Computed values

hexagonal Ni6VGe6 (P6/mmm) by MACE-MPA-0 (machine-learned potential) => shear modulus (Hill average) 60.37 GPa, Young's modulus (Hill average) 159.6 GPa, elastic constant C11 212.7 GPa, elastic constant C12 96.82 GPa, elastic constant C13 104.6 GPa, elastic constant C33 334.7 GPa